## MnNiRhGe (space group #216)
DFT (r2SCAN) results
largest atomic moment: 3.80 μB
magnetisation: 1.09 T
size of the spin polarisation at Fermi level: 53 %
lead of parallel spins over the best other order: 39 meV per magnetic atom

## NaMnCrO4 (space group #11)
r2SCAN+rVV10 results
largest atomic moment: 2.54 μB
magnetisation: 0.00 T
lead of parallel spins over the best other order: -26 meV per magnetic atom

## RbMgBe2F7 (space group #166)
DFT (r2SCAN) results
formation energy: -3.49 eV/atom

## YbPt (space group #221)
DFT (PBE) results
largest atomic moment: 0.22 μB
magnetisation: 0.06 T
size of the spin polarisation at Fermi level: 84 %
lead of parallel spins over the best other order: 2 meV per magnetic atom

## Na5LiSb2 (space group P-4m2)
DD-RSH-CAM with spin-orbit coupling results
calculated band gap: 1.28 eV

## KNa2Au3Te3 (space group #167)
DFT (r2SCAN) results
formation energy: -0.64 eV/atom

## CsAg2F7 (space group #26)
DFT (r2SCAN) results
calculated band gap: 0.96 eV

## CsAgH2 (space group R-3c)
DFT (r2SCAN) results
formation energy: -0.10 eV/atom

## Fe2O(AsO4) (space group #62)
a study of an altermagnet's splitting in HSE06 (with r2SCAN+U's k-mesh correction) results
remark: from a coarse k-mesh
mean altermagnetic splitting in HSE06: 0.001 eV

## Cs2CdBr2Cl2 (space group #139)
r2SCAN+rVV10 results
formation energy: -1.85 eV/atom

## Tl2AgBSe4 (space group Pc)
DFT (PBEsol) results
magnetic moment: 0.00 μB/atom

## FeCl3 (space group Fddd)
r2SCAN+U+rVV10 results
calculated band gap: 2.04 eV